At the rev-vdW-DF2 level, the band of the symmetric C-H stretch of CH3 bonded to Si (3 modes per cell) at the reacting site before the step O-SiMe3* + AlMe2(OiPr) → O-AlMe(OiPr)* + SiMe4 (earlier: SiMe3(NMe2) binds at O-H and loses NMe2 as HNMe2) on OH-terminated α-cristobalite SiO$_{2}$(101) with 4.9 single Si-OH groups per nm² (1.6 nm² supercell) (remark: not checked against measurements) shows an integrated IR absorption intensity per cell, polarised along the surface normal of 2.5 km/mol.